Simulation summary

HSE06-D3(BJ)//r2SCAN+rVV10 run on unmodified anatase TiO2(101), reaction Ti* + Hacac(g) → Ti(acac)* + H* (on O) at a top Ti atom (originally bonded to 5 O), 1.55 nm² surface cell (remark: not checked against measurements) finished: reaction energy of the ligand's uptake = -1.49 eV
HSE06-D3(BJ)//r2SCAN+rVV10 run on fluorinated (111)-oriented slab of bixbyite In2O3 with 3.4 × 10¹⁴ fluorine atoms per cm², reaction In* + F* + Al(CH3)3(g) → In(CH3)* + AlF(CH3)2(g) at a top In atom (originally bonded to 3 O and 3 F), 1.78 nm² surface cell (remark: not checked against measurements; a state may be metastable) finished: reaction energy of the ligand's uptake = -0.19 eV
ωB97M-V//r2SCAN+rVV10 run on non-crystalline HfF4, reaction HfBr3* + F* + SiBr4(g) → HfBr4* + SiFBr3(g) at a top Hf atom (originally bonded to 6 F), 1.39 nm² surface cell (remark: not checked against measurements; a state may be metastable; one site of one small amorphous model) finished: reaction energy of the ligand's uptake = 0.34 eV
HSE06-D3(BJ)//r2SCAN+rVV10 run on amorphous Al2O3 at zero adsorbate coverage, reaction Al(Me2amd)2* + H(Me2amd)(g) → Al(Me2amd)3* + H* (on O) (Me2amd = N,N'-dimethylacetamidinate) at a top Al atom (originally bonded to 3 O), 1.11 nm² surface cell (remark: not checked against measurements; a state may be metastable; crowded by its periodic images; one patch of a glass that a learned potential made) finished: reaction energy of the ligand's uptake = -0.64 eV
rev-vdW-DF2//r2SCAN+rVV10 run on (111)-oriented bixbyite Y2O3 with a clean surface, reaction YCl3* + pyridine(g) → YCl3(py)* (py = pyridine) at a top Y atom (originally bonded to 5 O), 1.94 nm² surface cell (remark: not checked against measurements; a state may be metastable) finished: reaction energy of the ligand's uptake = -0.05 eV
ωB97M-V//r2SCAN+rVV10 run on δ-ZnCl2 cut to expose its (100) plane, reaction Zn(PMe3)* + PMe3(g) → Zn(PMe3)2* at a top Zn atom (originally bonded to 4 Cl), 1.82 nm² surface cell (remark: not checked against measurements; a state may be metastable) finished: reaction energy of the ligand's uptake = -0.81 eV
rev-vdW-DF2//r2SCAN+rVV10 run on β-ZrF4 (100) surface, reaction Zr* + F* + Zn(C2H5)2(g) → Zr(C2H5)* + ZnF(C2H5)(g) at a top Zr atom (originally bonded to 6 F), 1.54 nm² surface cell (remark: not checked against measurements) finished: reaction energy of the ligand's uptake = 0.88 eV
rev-vdW-DF2//r2SCAN+rVV10 run on GaF3(01-12) with one added GaF3 unit, reaction Ga(acac)2* + F* + Sn(acac)2(g) → Ga(acac)3* + SnF(acac)(g) at the added Ga atom (originally bonded to 6 F), 2.01 nm² surface cell (remark: not checked against measurements; a state may be metastable; crowded by its periodic images) finished: reaction energy of the ligand's uptake = 0.39 eV
HSE06-D3(BJ)//r2SCAN+rVV10 run on amorphous-phase HfO2, θ(F) = 6.7 nm⁻², reaction Hf(C2H5)* + F* + Zn(C2H5)2(g) → Hf(C2H5)2* + ZnF(C2H5)(g) at a top Hf atom (originally bonded to 5 F and 1 O), 1.19 nm² surface cell (remark: not checked against measurements; a state may be metastable; one patch of a glass that a learned potential made; the surface is metastable, as it has a lower form) finished: reaction energy of the ligand's uptake = 1.33 eV
ωB97M-V//r2SCAN+rVV10 run on NiCl2(10-14), reaction Ni* + DME(g) → Ni(DME)* (DME = 1,2-dimethoxyethane) at a top Ni atom (originally bonded to 5 Cl), 1.44 nm² cell (remark: not checked against measurements) finished: reaction energy of the ligand's uptake = -1.37 eV
RPBE//r2SCAN+rVV10 run on LaF3(0001), reaction La(C2H5)* + F* + C2H6(g) → La(C2H5)2* + HF(g) at a top La atom (originally bonded to 9 F), 1.33 nm² cell (remark: not checked against measurements; a state may be metastable) finished: reaction energy of the ligand's uptake = 3.41 eV
ωB97M-V//r2SCAN+rVV10 run on fluorinated β-Ga2O3(010) with 11.6 F/nm², reaction Ga(CH3COO)2* + F* + CH3COOH(g) → Ga(CH3COO)3* + HF(g) at a top Ga atom (originally bonded to 3 F and 2 O), 1.37 nm² surface cell (remark: not checked against measurements; a state may be metastable; the surface is metastable, as it has a lower form) finished: reaction energy of the ligand's uptake = 0.23 eV
ωB97M-V//r2SCAN+rVV10 run on InF3(01-12), reaction In* + F* + Hacac(g) → In(acac)* + HF(g) at a top In atom (originally bonded to 6 F), 1.17 nm² cell (remark: not checked against measurements) finished: reaction energy of the ligand's uptake = -0.48 eV
RPBE//r2SCAN+rVV10 run on amorphous AlOF, reaction Al(PMe3)* + PMe3(g) → Al(PMe3)2* at a top Al atom (originally bonded to 4 F and 2 O), in a rebuilt form of the surface, 1.39 nm² cell (remark: not checked against measurements; a state may be metastable; one site of one small amorphous model) finished: reaction energy of the ligand's uptake = 0.51 eV
HSE06-D3(BJ)//r2SCAN+rVV10 run on ScF3(100) (5-fold-coordinated site), reaction Sc* + F* + HCOOH(g) → Sc(HCOO)* + HF(g) at a top Sc atom (originally bonded to 5 F), 1.62 nm² surface cell (remark: not checked against measurements) finished: reaction energy of the ligand's uptake = -0.73 eV
ωB97M-V//r2SCAN+rVV10 run on HfF4(100) surface, reaction HfH2* + F* + H2(g) → HfH3* + HF(g) at a top Hf atom (originally bonded to 6 F), 1.52 nm² surface cell (remark: not checked against measurements) finished: reaction energy of the ligand's uptake = 2.17 eV
r2SCAN+rVV10 run on amorphous SiO2 with 4.1 F per nm², reaction Si* + F* + Ga(NMe2)3(g) → Si(NMe2)* + GaF(NMe2)2(g) at a top Si atom (originally bonded to 3 O and 1 F), 1.45 nm² cell (remark: not checked against measurements; a state may be metastable; one patch of a glass that a learned potential made) finished: reaction energy of the ligand's uptake = 0.02 eV
ωB97M-V//r2SCAN+rVV10 run on MgCl2(10-14) surface, reaction Mg(CF3COO)* + Cl* + CF3COOH(g) → Mg(CF3COO)2* + HCl(g) at a top Mg atom (originally bonded to 5 Cl), 1.56 nm² surface cell (remark: not checked against measurements) finished: reaction energy of the ligand's uptake = -0.15 eV
HSE06-D3(BJ)//r2SCAN+rVV10 run on ZnF2(110), reaction Zn* + F* + SiH4(g) → ZnH* + SiH3F(g) at a top Zn atom (originally bonded to 5 F), 1.65 nm² cell (remark: not checked against measurements; a state may be metastable) finished: reaction energy of the ligand's uptake = 0.15 eV
RPBE//r2SCAN+rVV10 run on clean (-111)-oriented slab of monoclinic HfO2, reaction Hf(hfac)* + Hhfac(g) → Hf(hfac)2* + H* (on O) at a top Hf atom (originally bonded to 6 O), 1.31 nm² surface cell (remark: not checked against measurements; a state may be metastable) finished: reaction energy of the ligand's uptake = -0.17 eV
ωB97M-V//r2SCAN+rVV10 run on surface site with coordination number 5 on α-AlF3(01-12), reaction Al(CH3)* + F* + Al(CH3)3(g) → Al(CH3)2* + AlF(CH3)2(g) at a top Al atom (originally bonded to 5 F), 1.92 nm² surface cell (remark: not checked against measurements; a state may be metastable) finished: reaction energy of the ligand's uptake = 1.03 eV
rev-vdW-DF2//r2SCAN+rVV10 run on Co(0001) with an adatom, reaction CoCl2* + PMe3(g) → CoCl2(PMe3)* at the added Co atom (originally bonded to 3 Co), 1.31 nm² surface cell (remark: not checked against measurements; a state may be metastable) finished: reaction energy of the ligand's uptake = -1.69 eV